DFT results

Formula  Case  Method  Remark  Result
clean (0001) facet of Ru  reaction HfCp(NMe2)3 → Hf(C5H5)(NMe2)2* + NMe2* (HfCp(NMe2)3 = (cyclopentadienyl)tris(dimethylamido)hafnium) at a full inhibitor layer of ethanol (bound by EtOH → C2H5O* + ½ H2; 5.7 per nm²), 1.57 nm² cell, gas at 10 Pa  transition-state theory on optB88-vdW//r²SCAN+rVV10  not checked against measurements; a product has no bond to the surface, and might desorb; an unconfirmed saddle; includes a rearrangement of the surface; the inhibitors move aside, over an unknown barrier; with estimated vibrations  log₁₀ of the net reaction rate per surface site (s⁻¹) at 150 °C, side reactions ignored -17.7; log₁₀ of the net reaction rate per surface site (s⁻¹) at 250 °C, side reactions ignored -15.7; log₁₀ of the net reaction rate per surface site (s⁻¹) at 350 °C, side reactions ignored -14.2
amorphous SiO₂ with 4.1 OH per 100 Å² of surface  reaction O-H* + HfCl4 → O-HfCl3* + HCl at a full inhibitor layer of acetic acid (bound by AcOH + OH* → C2H3O2* + H2O; 3.4 per nm²), less one molecule per cell,, 1.45 nm² cell, gas at 10 Pa  transition-state theory on ωB97M-V//r²SCAN+rVV10  not checked against measurements; one patch of a glass that a learned potential made; the slab has a lower form; with estimated vibrations  log₁₀ of the net reaction rate per surface site (s⁻¹) at 150 °C, side reactions ignored 3.2; log₁₀ of the net reaction rate per surface site (s⁻¹) at 250 °C, side reactions ignored 3.9; log₁₀ of the net reaction rate per surface site (s⁻¹) at 350 °C, side reactions ignored 3.5
amorphous Si3N4 with 4.3 NH2 and 4.3 NH per nm²  reaction N-H* + MoO2Cl2 → N-MoO2Cl* + HCl at a full inhibitor layer of benzoic acid (bound by PhCOOH + NH2* → C7H5O2* + NH3; 4.3 per nm²), less one molecule per cell,, 1.16 nm² cell, gas at 10 Pa  transition-state theory on HSE06-D3(BJ)//r²SCAN+rVV10  not checked against measurements; an unconfirmed saddle; its edge-sharing tetrahedra may be unusually reactive; one patch of a glass that a learned potential made; the slab has a lower form; with estimated vibrations  log₁₀ of the net reaction rate per surface site (s⁻¹) at 250 °C, side reactions ignored -3.6; log₁₀ of the net reaction rate per surface site (s⁻¹) at 400 °C, side reactions ignored -2.9; log₁₀ of the net reaction rate per surface site (s⁻¹) at 550 °C, side reactions ignored -2.5
bare TiN(100)  reaction Mo(MeCp)(CO)2(NO) → O* + C8H7MoNO2* (Mo(MeCp)(CO)2(NO) = dicarbonyl(methylcyclopentadienyl)(nitrosyl)molybdenum), 1.16 nm² cell, gas at 10 Pa  transition-state theory on rev-vdW-DF2//r²SCAN+rVV10  this method missed its lab check on sticking probabilities  log₁₀ of the net reaction rate per surface site (s⁻¹) at 150 °C, side reactions ignored 4.2; log₁₀ of the net reaction rate per surface site (s⁻¹) at 250 °C, side reactions ignored 4.2; log₁₀ of the net reaction rate per surface site (s⁻¹) at 350 °C, side reactions ignored 4.1; log₁₀ of the net reaction rate per surface site (s⁻¹) at 450 °C, side reactions ignored 4.1
clean (110) facet of W  reaction WCl5 → WCl4* + Cl* at a full inhibitor layer of aniline (bound by aniline → C6H6N* + ½ H2; 2.0 per nm²), less one molecule per cell,, 1.48 nm² cell, gas at 10 Pa  transition-state theory on optB88-vdW//r²SCAN+rVV10  not checked against measurements; the product can fall back, so it assumes a further step that takes 1 s; with estimated vibrations  log₁₀ of the net reaction rate per surface site (s⁻¹) at 250 °C, side reactions ignored 0.4; log₁₀ of the net reaction rate per surface site (s⁻¹) at 400 °C, side reactions ignored 0.3; log₁₀ of the net reaction rate per surface site (s⁻¹) at 550 °C, side reactions ignored 0.3
clean (111) facet of Cu  reaction SiH3(NiPr2) → C6H16NSi* + H* (by C-H scission; SiH3(NiPr2) = (diisopropylamino)silane), 0.88 nm² cell, gas at 10 Pa  transition-state theory on rev-vdW-DF2//r²SCAN+rVV10  this method missed its lab check on sticking probabilities; assumes that the H is carried off; with estimated vibrations  log₁₀ of the net reaction rate per surface site (s⁻¹) at 150 °C, side reactions ignored -4.4; log₁₀ of the net reaction rate per surface site (s⁻¹) at 250 °C, side reactions ignored -3.8; log₁₀ of the net reaction rate per surface site (s⁻¹) at 350 °C, side reactions ignored -3.4; log₁₀ of the net reaction rate per surface site (s⁻¹) at 450 °C, side reactions ignored -3.0
amorphous Al₂O₃ with 7.2 OH per 100 Å² of surface  reaction O-H* + MoCl5 → O-MoCl4* + HCl at a full inhibitor layer of CF3C2H4SH (bound by CF3C2H4SH + OH* → C3H4SF3* + H2O; 2.7 per nm²), 1.11 nm² cell, gas at 10 Pa  transition-state theory on HSE06-D3(BJ)//r²SCAN+rVV10  not checked against measurements; an unconfirmed saddle; one patch of a glass that a learned potential made; other bonds change too; the slab has a lower form; with estimated vibrations  log₁₀ of the net reaction rate per surface site (s⁻¹) at 250 °C, side reactions ignored -6.8; log₁₀ of the net reaction rate per surface site (s⁻¹) at 400 °C, side reactions ignored -3.9; log₁₀ of the net reaction rate per surface site (s⁻¹) at 550 °C, side reactions ignored -3.6
amorphous HfO2 with 6.7 OH per nm²  reaction OH* + EtSH → SEt* + H2O (EtSH = ethanethiol), 1.19 nm² cell, gas at 10 Pa  transition-state theory on rev-vdW-DF2//r²SCAN+rVV10  this method missed its lab check on sticking probabilities; an approximate top, which may be no true saddle; one patch of a glass that a learned potential made  log₁₀ of the net reaction rate per surface site (s⁻¹) at 150 °C, side reactions ignored 1.2; log₁₀ of the net reaction rate per surface site (s⁻¹) at 250 °C, side reactions ignored 1.7; log₁₀ of the net reaction rate per surface site (s⁻¹) at 350 °C, side reactions ignored 1.9; log₁₀ of the net reaction rate per surface site (s⁻¹) at 450 °C, side reactions ignored 2.0